Simulation summary

compound & space group & case & method & remark & total spin moment per cell [Bohr magnetons] & maximum atom-resolved spin moment [Bohr magnetons] \\
\hline
α-Zn₃V₂O₈ & - & gold on the zinc site (Au_{Zn}) (site 2 of 2), on 1 of 6 sublattice sites & r²SCAN+D3(BJ)-ATM & - & 1 & 0.499 \\
In2PAs & Cm & Fe substituting for In (site 1 of 8), 1 in 16 & r²SCAN & - & 5 & 3.603 \\
rock-salt YN & - & cadmium on the yttrium site (CdY), on 1 of 16 sublattice sites & r²SCAN & doubtful: the moment doesn't fit the electron count, so bands are partly filled on this k-mesh & 0.777 & 0.090 \\
Na₂MnSnO₄ & #10 & neutral hydrogen interstitial (Hᵢ), simulation box of 32 atoms & HSE06 & - & 19.58 & 4.561 \\